| Crystal | Symmetry | Case | Theory | Remark | Result |
|---|---|---|---|---|---|
| HgZnSe2 | Pmn21 | holes | r2SCAN with spin–orbit coupling | The undoped crystal's own electrons and holes change the coefficient by 10 μV/K or more up to 10¹⁸ per cm³ at 600 K and up to 10¹⁹ at 900 K, and the second set's often at heavier doping and lower temperature too. Those values, of which some even have their sign reversed, hang on the gap, and on giving electrons and holes the same relaxation time. r2SCAN usually makes a gap too narrow. HSE06 gives these bands a gap of 0.81 eV | absolute Seebeck coefficient S(T = 900 K) at doping level N = 1e+18 cm⁻³ -129 μV K⁻¹; absolute Seebeck coefficient S(T = 900 K) at doping level N = 1e+19 cm⁻³ 226 μV K⁻¹; absolute Seebeck coefficient S(T = 900 K) at doping level N = 1e+20 cm⁻³ 223 μV K⁻¹; absolute Seebeck coefficient S(T = 900 K) at doping level N = 1e+21 cm⁻³ 99 μV K⁻¹ |
| AgLaSeS | No. 166 | conduction electrons | r2SCAN with spin–orbit coupling | - | absolute Seebeck coefficient S(T = 900 K) at doping level N = 1e+18 cm⁻³ -621 μV K⁻¹; absolute Seebeck coefficient S(T = 900 K) at doping level N = 1e+19 cm⁻³ -425 μV K⁻¹; absolute Seebeck coefficient S(T = 900 K) at doping level N = 1e+20 cm⁻³ -243 μV K⁻¹; absolute Seebeck coefficient S(T = 900 K) at doping level N = 1e+21 cm⁻³ -118 μV K⁻¹ |
| Li₂SeO₄·H₂O | No. 4 | conduction electrons | r2SCAN with spin–orbit coupling | - | absolute Seebeck coefficient S(T = 900 K) at doping level N = 1e+18 cm⁻³ -593 μV K⁻¹; absolute Seebeck coefficient S(T = 900 K) at doping level N = 1e+19 cm⁻³ -396 μV K⁻¹; absolute Seebeck coefficient S(T = 900 K) at doping level N = 1e+20 cm⁻³ -206 μV K⁻¹; absolute Seebeck coefficient S(T = 900 K) at doping level N = 1e+21 cm⁻³ -59 μV K⁻¹ |
| SrPdPt₂O₆ (strontium palladium platinum oxide) | No. 65 | positive charge carriers (holes) | HSE06 with spin–orbit coupling | - | absolute Seebeck coefficient S(T = 900 K) at doping level N = 1e+18 cm⁻³ 795 μV K⁻¹; absolute Seebeck coefficient S(T = 900 K) at doping level N = 1e+19 cm⁻³ 597 μV K⁻¹; absolute Seebeck coefficient S(T = 900 K) at doping level N = 1e+20 cm⁻³ 399 μV K⁻¹; absolute Seebeck coefficient S(T = 900 K) at doping level N = 1e+21 cm⁻³ 202 μV K⁻¹ |
| MoW₃Te₆Se₂ | No. 156 | positive charge carriers (holes) | r2SCAN with spin–orbit coupling | The undoped crystal's own electrons and holes change the coefficient by 10 μV/K or more up to 10¹⁹ per cm³ at 300 K, up to 10¹⁹ at 600 K and up to 10²⁰ at 900 K, and the second set's often at heavier doping and lower temperature too. Those values, of which some even have their sign reversed, hang on the gap, and on giving electrons and holes the same relaxation time. r2SCAN usually makes a gap too narrow. HSE06 gives these bands a gap of 0.30 eV | absolute Seebeck coefficient S(T = 900 K) at doping level N = 1e+18 cm⁻³ -47 μV K⁻¹; absolute Seebeck coefficient S(T = 900 K) at doping level N = 1e+19 cm⁻³ -22 μV K⁻¹; absolute Seebeck coefficient S(T = 900 K) at doping level N = 1e+20 cm⁻³ 125 μV K⁻¹; absolute Seebeck coefficient S(T = 900 K) at doping level N = 1e+21 cm⁻³ 100 μV K⁻¹ |
| Ba₂Bi₂S₅ (barium bismuth sulfide) | No. 12 | conduction electrons | HSE06 with spin–orbit coupling | - | absolute Seebeck coefficient S(T = 900 K) at doping level N = 1e+18 cm⁻³ -652 μV K⁻¹; absolute Seebeck coefficient S(T = 900 K) at doping level N = 1e+19 cm⁻³ -462 μV K⁻¹; absolute Seebeck coefficient S(T = 900 K) at doping level N = 1e+20 cm⁻³ -272 μV K⁻¹; absolute Seebeck coefficient S(T = 900 K) at doping level N = 1e+21 cm⁻³ -103 μV K⁻¹ |
| AlCuTeSe | No. 24 | positive charge carriers (holes) | r2SCAN with spin–orbit coupling | The undoped crystal's own electrons and holes change the coefficient by 10 μV/K or more up to 10¹⁸ per cm³ at 900 K, and the second set's often at heavier doping and lower temperature too. Those values hang on the gap, and on giving electrons and holes the same relaxation time. r2SCAN usually makes a gap too narrow. HSE06 gives these bands a gap of 1.70 eV | absolute Seebeck coefficient S(T = 900 K) at doping level N = 1e+18 cm⁻³ 711 μV K⁻¹; absolute Seebeck coefficient S(T = 900 K) at doping level N = 1e+19 cm⁻³ 528 μV K⁻¹; absolute Seebeck coefficient S(T = 900 K) at doping level N = 1e+20 cm⁻³ 335 μV K⁻¹; absolute Seebeck coefficient S(T = 900 K) at doping level N = 1e+21 cm⁻³ 170 μV K⁻¹ |
| Ca₃BiSb (calcium bismuth antimonide) | No. 59 | conduction electrons | r2SCAN with spin–orbit coupling | The undoped crystal's own electrons and holes change the coefficient by 10 μV/K or more up to 10¹⁸ per cm³ at 600 K and up to 10¹⁹ at 900 K, and the second set's often at heavier doping and lower temperature too. Those values hang on the gap, and on giving electrons and holes the same relaxation time. r2SCAN usually makes a gap too narrow. HSE06 gives these bands a gap of 0.82 eV | absolute Seebeck coefficient S(T = 900 K) at doping level N = 1e+18 cm⁻³ -119 μV K⁻¹; absolute Seebeck coefficient S(T = 900 K) at doping level N = 1e+19 cm⁻³ -455 μV K⁻¹; absolute Seebeck coefficient S(T = 900 K) at doping level N = 1e+20 cm⁻³ -314 μV K⁻¹; absolute Seebeck coefficient S(T = 900 K) at doping level N = 1e+21 cm⁻³ -124 μV K⁻¹ |
| ZnCu₂GeTe₃S | No. 8 | conduction electrons | r2SCAN with spin–orbit coupling | The undoped crystal's own electrons and holes change the coefficient by 10 μV/K or more up to 10¹⁹ per cm³ at 300 K, up to 10²⁰ at 600 K and up to 10²⁰ at 900 K, and the second set's often at heavier doping and lower temperature too. Those values hang on the overlap, and on giving electrons and holes the same relaxation time. r2SCAN can close a real gap. HSE06 gives these bands a gap of 0.41 eV | absolute Seebeck coefficient S(T = 900 K) at doping level N = 1e+18 cm⁻³ -12 μV K⁻¹; absolute Seebeck coefficient S(T = 900 K) at doping level N = 1e+19 cm⁻³ -25 μV K⁻¹; absolute Seebeck coefficient S(T = 900 K) at doping level N = 1e+20 cm⁻³ -104 μV K⁻¹; absolute Seebeck coefficient S(T = 900 K) at doping level N = 1e+21 cm⁻³ -75 μV K⁻¹ |
| Bi₂MgTe₄ (bismuth magnesium telluride) | No. 166 | conduction electrons | HSE06 with spin–orbit coupling | - | absolute Seebeck coefficient S(T = 900 K) at doping level N = 1e+18 cm⁻³ -98 μV K⁻¹; absolute Seebeck coefficient S(T = 900 K) at doping level N = 1e+19 cm⁻³ -210 μV K⁻¹; absolute Seebeck coefficient S(T = 900 K) at doping level N = 1e+20 cm⁻³ -152 μV K⁻¹ |
| BiTeSe₃ | No. 11 | conduction electrons | r2SCAN with spin–orbit coupling | The undoped crystal's own electrons and holes change the coefficient by 10 μV/K or more up to 10²¹ per cm³ at 300 K, up to 10²¹ at 600 K and up to 10²¹ at 900 K, and the second set's often at heavier doping and lower temperature too. Those values hang on the overlap, and on giving electrons and holes the same relaxation time. r2SCAN can close a real gap. HSE06 gives these bands no gap | absolute Seebeck coefficient S(T = 900 K) at doping level N = 1e+18 cm⁻³ -5 μV K⁻¹; absolute Seebeck coefficient S(T = 900 K) at doping level N = 1e+19 cm⁻³ -5 μV K⁻¹; absolute Seebeck coefficient S(T = 900 K) at doping level N = 1e+20 cm⁻³ -5 μV K⁻¹; absolute Seebeck coefficient S(T = 900 K) at doping level N = 1e+21 cm⁻³ -4 μV K⁻¹ |
| Ba2MoO3F4 | Cc | holes | r2SCAN with spin–orbit coupling | The holes are so heavy that they may hop rather than move in bands, which the calculation assumes | absolute Seebeck coefficient S(T = 900 K) at doping level N = 1e+18 cm⁻³ 843 μV K⁻¹; absolute Seebeck coefficient S(T = 900 K) at doping level N = 1e+19 cm⁻³ 644 μV K⁻¹; absolute Seebeck coefficient S(T = 900 K) at doping level N = 1e+20 cm⁻³ 446 μV K⁻¹; absolute Seebeck coefficient S(T = 900 K) at doping level N = 1e+21 cm⁻³ 246 μV K⁻¹ |
| TeSe₂ | No. 166 | conduction electrons | HSE06 with spin–orbit coupling | - | absolute Seebeck coefficient S(T = 900 K) at doping level N = 1e+18 cm⁻³ -71 μV K⁻¹; absolute Seebeck coefficient S(T = 900 K) at doping level N = 1e+19 cm⁻³ -122 μV K⁻¹; absolute Seebeck coefficient S(T = 900 K) at doping level N = 1e+20 cm⁻³ -104 μV K⁻¹ |
| half-Heusler BiRhTi | - | conduction electrons | r2SCAN with spin–orbit coupling | The undoped crystal's own electrons and holes change the coefficient by 10 μV/K or more up to 10¹⁸ per cm³ at 600 K and up to 10¹⁹ at 900 K, and the second set's often at heavier doping and lower temperature too. Those values, of which some even have their sign reversed, hang on the gap, and on giving electrons and holes the same relaxation time | absolute Seebeck coefficient S(T = 900 K) at doping level N = 1e+18 cm⁻³ 166 μV K⁻¹; absolute Seebeck coefficient S(T = 900 K) at doping level N = 1e+19 cm⁻³ -390 μV K⁻¹; absolute Seebeck coefficient S(T = 900 K) at doping level N = 1e+20 cm⁻³ -485 μV K⁻¹; absolute Seebeck coefficient S(T = 900 K) at doping level N = 1e+21 cm⁻³ -296 μV K⁻¹ |
| Cs2UO4 | I4/mmm | electrons | HSE06 with spin–orbit coupling | - | absolute Seebeck coefficient S(T = 900 K) at doping level N = 1e+18 cm⁻³ -741 μV K⁻¹; absolute Seebeck coefficient S(T = 900 K) at doping level N = 1e+19 cm⁻³ -542 μV K⁻¹; absolute Seebeck coefficient S(T = 900 K) at doping level N = 1e+20 cm⁻³ -346 μV K⁻¹; absolute Seebeck coefficient S(T = 900 K) at doping level N = 1e+21 cm⁻³ -165 μV K⁻¹ |
| K₄ZnP₂ (potassium zinc phosphide) | No. 166 | positive charge carriers (holes) | HSE06 with spin–orbit coupling | - | absolute Seebeck coefficient S(T = 900 K) at doping level N = 1e+18 cm⁻³ 821 μV K⁻¹; absolute Seebeck coefficient S(T = 900 K) at doping level N = 1e+19 cm⁻³ 624 μV K⁻¹; absolute Seebeck coefficient S(T = 900 K) at doping level N = 1e+20 cm⁻³ 425 μV K⁻¹; absolute Seebeck coefficient S(T = 900 K) at doping level N = 1e+21 cm⁻³ 224 μV K⁻¹ |
| Sr₄P₂Te | No. 227 | positive charge carriers (holes) | HSE06 with spin–orbit coupling | - | absolute Seebeck coefficient S(T = 900 K) at doping level N = 1e+18 cm⁻³ 797 μV K⁻¹; absolute Seebeck coefficient S(T = 900 K) at doping level N = 1e+19 cm⁻³ 599 μV K⁻¹; absolute Seebeck coefficient S(T = 900 K) at doping level N = 1e+20 cm⁻³ 400 μV K⁻¹; absolute Seebeck coefficient S(T = 900 K) at doping level N = 1e+21 cm⁻³ 203 μV K⁻¹ |
| Cs₂Li₁₄Pb₃O₁₄ (cesium lithium lead oxide) | No. 71 | conduction electrons | r2SCAN with spin–orbit coupling | - | absolute Seebeck coefficient S(T = 900 K) at doping level N = 1e+18 cm⁻³ -579 μV K⁻¹; absolute Seebeck coefficient S(T = 900 K) at doping level N = 1e+19 cm⁻³ -382 μV K⁻¹; absolute Seebeck coefficient S(T = 900 K) at doping level N = 1e+20 cm⁻³ -195 μV K⁻¹; absolute Seebeck coefficient S(T = 900 K) at doping level N = 1e+21 cm⁻³ -56 μV K⁻¹ |
| CaLa₂O₄ (calcium lanthanum oxide) | No. 62 | conduction electrons | r2SCAN with spin–orbit coupling | - | absolute Seebeck coefficient S(T = 900 K) at doping level N = 1e+18 cm⁻³ -670 μV K⁻¹; absolute Seebeck coefficient S(T = 900 K) at doping level N = 1e+19 cm⁻³ -472 μV K⁻¹; absolute Seebeck coefficient S(T = 900 K) at doping level N = 1e+20 cm⁻³ -276 μV K⁻¹; absolute Seebeck coefficient S(T = 900 K) at doping level N = 1e+21 cm⁻³ -95 μV K⁻¹ |
| perovskite LuLaO₃ | - | positive charge carriers (holes) | r2SCAN with spin–orbit coupling | - | absolute Seebeck coefficient S(T = 900 K) at doping level N = 1e+18 cm⁻³ 848 μV K⁻¹; absolute Seebeck coefficient S(T = 900 K) at doping level N = 1e+19 cm⁻³ 649 μV K⁻¹; absolute Seebeck coefficient S(T = 900 K) at doping level N = 1e+20 cm⁻³ 451 μV K⁻¹; absolute Seebeck coefficient S(T = 900 K) at doping level N = 1e+21 cm⁻³ 255 μV K⁻¹ |
| C12H16Br2N2Na2O7S2 | C2 | holes | HSE06 with spin–orbit coupling | The holes are so heavy that they may hop rather than move in bands, which the calculation assumes | absolute Seebeck coefficient S(T = 900 K) at doping level N = 1e+18 cm⁻³ 783 μV K⁻¹; absolute Seebeck coefficient S(T = 900 K) at doping level N = 1e+19 cm⁻³ 585 μV K⁻¹; absolute Seebeck coefficient S(T = 900 K) at doping level N = 1e+20 cm⁻³ 385 μV K⁻¹; absolute Seebeck coefficient S(T = 900 K) at doping level N = 1e+21 cm⁻³ 178 μV K⁻¹ |
| Y-Mg-Ga compound YMgGa | No. 189 | positive charge carriers (holes) | r2SCAN with spin–orbit coupling | The undoped crystal's own electrons and holes change the coefficient by 10 μV/K or more up to 10²⁰ per cm³ at 300 K, up to 10²¹ at 600 K and up to 10²¹ at 900 K, and the second set's often at heavier doping and lower temperature too. Those values, of which some even have their sign reversed, hang on the overlap, and on giving electrons and holes the same relaxation time. r2SCAN can close a real gap. HSE06 gives these bands no gap | absolute Seebeck coefficient S(T = 900 K) at doping level N = 1e+18 cm⁻³ -29 μV K⁻¹; absolute Seebeck coefficient S(T = 900 K) at doping level N = 1e+19 cm⁻³ -29 μV K⁻¹; absolute Seebeck coefficient S(T = 900 K) at doping level N = 1e+20 cm⁻³ -22 μV K⁻¹; absolute Seebeck coefficient S(T = 900 K) at doping level N = 1e+21 cm⁻³ 48 μV K⁻¹ |
| Sr3La4O9 | Cc | electrons | HSE06 with spin–orbit coupling | - | absolute Seebeck coefficient S(T = 900 K) at doping level N = 1e+18 cm⁻³ -720 μV K⁻¹; absolute Seebeck coefficient S(T = 900 K) at doping level N = 1e+19 cm⁻³ -522 μV K⁻¹; absolute Seebeck coefficient S(T = 900 K) at doping level N = 1e+20 cm⁻³ -325 μV K⁻¹; absolute Seebeck coefficient S(T = 900 K) at doping level N = 1e+21 cm⁻³ -141 μV K⁻¹ |
| TiBa₂Si₂O₈ | No. 100 | conduction electrons | HSE06 with spin–orbit coupling | - | absolute Seebeck coefficient S(T = 900 K) at doping level N = 1e+18 cm⁻³ -758 μV K⁻¹; absolute Seebeck coefficient S(T = 900 K) at doping level N = 1e+19 cm⁻³ -560 μV K⁻¹; absolute Seebeck coefficient S(T = 900 K) at doping level N = 1e+20 cm⁻³ -361 μV K⁻¹; absolute Seebeck coefficient S(T = 900 K) at doping level N = 1e+21 cm⁻³ -157 μV K⁻¹ |
| HoB2C2 | P4/mbm | holes | r2SCAN with spin–orbit coupling | The undoped crystal's own electrons and holes change the coefficient by 10 μV/K or more up to 10²¹ per cm³ at 300 K, up to 10²¹ at 600 K and up to 10²¹ at 900 K, and the second set's often at heavier doping and lower temperature too. Those values, of which some even have their sign reversed, hang on the overlap, and on giving electrons and holes the same relaxation time. r2SCAN can close a real gap. In the DFT code and without spin-orbit coupling, HSE06 gives these bands no gap | absolute Seebeck coefficient S(T = 900 K) at doping level N = 1e+18 cm⁻³ -13 μV K⁻¹; absolute Seebeck coefficient S(T = 900 K) at doping level N = 1e+19 cm⁻³ -13 μV K⁻¹; absolute Seebeck coefficient S(T = 900 K) at doping level N = 1e+20 cm⁻³ -13 μV K⁻¹; absolute Seebeck coefficient S(T = 900 K) at doping level N = 1e+21 cm⁻³ -14 μV K⁻¹ |
| Mg3HfTi2N6 | C2/m | electrons | r2SCAN with spin–orbit coupling | The undoped crystal's own electrons and holes change the coefficient by 10 μV/K or more up to 10¹⁸ per cm³ at 900 K, and the second set's often at heavier doping and lower temperature too. Those values hang on the gap, and on giving electrons and holes the same relaxation time. r2SCAN usually makes a gap too narrow. HSE06 gives these bands a gap of 1.49 eV | absolute Seebeck coefficient S(T = 900 K) at doping level N = 1e+18 cm⁻³ -393 μV K⁻¹; absolute Seebeck coefficient S(T = 900 K) at doping level N = 1e+19 cm⁻³ -464 μV K⁻¹; absolute Seebeck coefficient S(T = 900 K) at doping level N = 1e+20 cm⁻³ -276 μV K⁻¹; absolute Seebeck coefficient S(T = 900 K) at doping level N = 1e+21 cm⁻³ -108 μV K⁻¹ |
| BaAgAs (barium silver arsenide) | No. 194 | positive charge carriers (holes) | HSE06 with spin–orbit coupling | - | absolute Seebeck coefficient S(T = 900 K) at doping level N = 1e+18 cm⁻³ 337 μV K⁻¹; absolute Seebeck coefficient S(T = 900 K) at doping level N = 1e+19 cm⁻³ 303 μV K⁻¹; absolute Seebeck coefficient S(T = 900 K) at doping level N = 1e+20 cm⁻³ 149 μV K⁻¹ |
| YCuS₂ (yttrium copper sulfide) | No. 19 | positive charge carriers (holes) | r2SCAN with spin–orbit coupling | The undoped crystal's own electrons and holes change the coefficient by 10 μV/K or more up to 10¹⁸ per cm³ at 900 K, and the second set's often at heavier doping and lower temperature too. Those values hang on the gap, and on giving electrons and holes the same relaxation time. r2SCAN usually makes a gap too narrow. HSE06 gives these bands a gap of 2.10 eV | absolute Seebeck coefficient S(T = 900 K) at doping level N = 1e+18 cm⁻³ 754 μV K⁻¹; absolute Seebeck coefficient S(T = 900 K) at doping level N = 1e+19 cm⁻³ 569 μV K⁻¹; absolute Seebeck coefficient S(T = 900 K) at doping level N = 1e+20 cm⁻³ 372 μV K⁻¹; absolute Seebeck coefficient S(T = 900 K) at doping level N = 1e+21 cm⁻³ 182 μV K⁻¹ |
| C₆H₈O₄Zn | No. 2 | conduction electrons | HSE06 with spin–orbit coupling | - | absolute Seebeck coefficient S(T = 900 K) at doping level N = 1e+18 cm⁻³ -797 μV K⁻¹; absolute Seebeck coefficient S(T = 900 K) at doping level N = 1e+19 cm⁻³ -599 μV K⁻¹; absolute Seebeck coefficient S(T = 900 K) at doping level N = 1e+20 cm⁻³ -401 μV K⁻¹; absolute Seebeck coefficient S(T = 900 K) at doping level N = 1e+21 cm⁻³ -205 μV K⁻¹ |
| ilmenite-type ZnSiO₃ | No. 148 | conduction electrons | HSE06 with spin–orbit coupling | - | absolute Seebeck coefficient S(T = 900 K) at doping level N = 1e+18 cm⁻³ -508 μV K⁻¹; absolute Seebeck coefficient S(T = 900 K) at doping level N = 1e+19 cm⁻³ -312 μV K⁻¹; absolute Seebeck coefficient S(T = 900 K) at doping level N = 1e+20 cm⁻³ -135 μV K⁻¹ |
| BeZnSi2As4 | I-4 | holes | r2SCAN with spin–orbit coupling | - | absolute Seebeck coefficient S(T = 900 K) at doping level N = 1e+18 cm⁻³ 654 μV K⁻¹; absolute Seebeck coefficient S(T = 900 K) at doping level N = 1e+19 cm⁻³ 458 μV K⁻¹; absolute Seebeck coefficient S(T = 900 K) at doping level N = 1e+20 cm⁻³ 269 μV K⁻¹; absolute Seebeck coefficient S(T = 900 K) at doping level N = 1e+21 cm⁻³ 119 μV K⁻¹ |
| MgIn2Te4 | I-4 | holes | r2SCAN with spin–orbit coupling | - | absolute Seebeck coefficient S(T = 900 K) at doping level N = 1e+18 cm⁻³ 660 μV K⁻¹; absolute Seebeck coefficient S(T = 900 K) at doping level N = 1e+19 cm⁻³ 462 μV K⁻¹; absolute Seebeck coefficient S(T = 900 K) at doping level N = 1e+20 cm⁻³ 269 μV K⁻¹; absolute Seebeck coefficient S(T = 900 K) at doping level N = 1e+21 cm⁻³ 108 μV K⁻¹ |